First-principles data

Task: estimate the HSE06 result for O_i near the SiO2/Si3N4 interface (5.8 Å into the amorphous SiO2 from interface 1, bonded to 1 O + 1 Si at charge 0, bonded to 2 Si at charge -2, Fermi level at the VBM of amorphous Si3N4, against O2 molecules) (remark: one site in one model; not checked against measurements).
Answer: formation energy of the defect with charge q = 0 1.79 eV

Q: What does optB88-vdW//rev-vdW-DF2 give for C2H5 on Me-amd-precovered Ir(111) (2.5 Me-amd/nm²) (1.61 nm² cell, Me-amd: N,N'-dimethylacetamidinate) (remark: the same calculation in rev-vdW-DF2 missed its lab check on clean surfaces)?
A: The E_f (vs. CH4(g), H2(g)) is 0.73 eV.

Q: What does HSE06 give for an interstitial C defect in the near-interface region of model 2 of the SiO2/Si(001) stack (1.3 Å into the Si from interface 1, bonded to 3 Si at charge +1, bonded to 3 Si at charge -2, Fermi level at the VBM of Si, against graphite) (remark: one site in one model; its rebonding leaves an atom further out short of a bond; not checked against measurements)?
A: The formation energy of the defect with charge q = -2 is 5.13 eV.

Q: What does r²SCAN+rVV10//rev-vdW-DF2 give for NH2 adsorbed on the (0001) surface of ruthenium precovered with 1.3 cod per nm² (1.59 nm² cell, cod: 1,5-cyclooctadiene) (remark: the same calculation in rev-vdW-DF2 missed its lab check on clean surfaces)?
A: The E_f (vs. NH3(g), H2(g)) is -0.65 eV.

Task: estimate the optB88-vdW//rev-vdW-DF2 result for CH3C(O)CHC(CH2)O adsorbed on Si-terminated IrSi(011) (axes b < a < c) precovered with 2.5 OH per nm² (1.57 nm² cell) (remark: the same calculation in rev-vdW-DF2 missed its lab check on clean surfaces).
Answer: formation energy relative to CH4(g), H2O(g) and H2(g) 3.51 eV and change in adsorption energy relative to the clean surface (positive = weaker binding) -0.03 eV

Task: estimate the rev-vdW-DF2 result for Ta(HI)(NH)I4 adsorbed on N-terminated ε-TaN(10-11) (remark: this method missed its lab check; some starts fell apart, so it may be short-lived).
Answer: E_f (vs. Ta(s), HI(g), NH3(g), H2(g)) -6.95 eV

Q: What does r²SCAN+rVV10//rev-vdW-DF2 give for Al(C2H5)(hfac) adsorbed on Al/Cu-terminated θ-CuAl2(101) (hfac: hexafluoroacetylacetonate) (remark: the same calculation in rev-vdW-DF2 missed its lab check)?
A: The formation energy with Al(s), CH4(g), H2O(g), HF(g) and H2(g) as reference species is 8.17 eV.

Q: What does HSE06 give for V_Si near the interface of Si0.5Ge0.5 grown pseudomorphically on Si(001) (4.8 Å into the Si from interface 1, at a site bonded to 4 Si, Fermi level at the VBM of Si0.5Ge0.5, against Si) (remark: one site in one model; a nearby site is lower; a lower state of another sort isn't counted; not checked against measurements)?
A: The formation energy of the defect with charge q = +2 is 4.95 eV.

Q: What does optB88-vdW//rev-vdW-DF2 give for CH3N(CH2)CH3 adsorbed on Al-terminated Ni2Al3(10-11) (remark: the same calculation in rev-vdW-DF2 missed its lab check)?
A: The formation energy relative to CH4(g), NH3(g) and H2(g) is 1.28 eV.

Q: What does r²SCAN+rVV10 give for interstitial oxygen near the interface between amorphous HfO2 and monolayer MoS2 (0.1 Å into the monolayer MoS2 from interface 1, bonded to 1 S at charge 0, bonded to 1 H + 1 Hf at charge -2, Fermi level at the VBM of monolayer MoS2, against O2 molecules) (remark: one site in one model; the defect moves or rebonds away from this site; not checked against measurements)?
A: The formation energy of the defect with charge q = -2 is 1.36 eV.

Q: What does optB88-vdW//rev-vdW-DF2 give for Cp adsorbed on Rh(100) (remark: the same calculation in rev-vdW-DF2 missed its lab check)?
A: The E_f (vs. CH4(g), H2(g)) is 3.24 eV.

Task: estimate the r2SCAN result for interstitial O near the interface of Al2O3 on cation-terminated In0.5Ga0.5As(001) (9.0 Å into the In0.5Ga0.5As from interface 2, the lower cation-terminated (001) face of In0.5Ga0.5As against Al2O3, bonded to 1 As + 1 Ga at charge 0, bonded to 2 Ga + 2 In at charge -2, Fermi level at the VBM of In0.5Ga0.5As, against O2 molecules) (remark: one site in one model; not checked against measurements).
Answer: formation energy of the defect with charge q = 0 -1.22 eV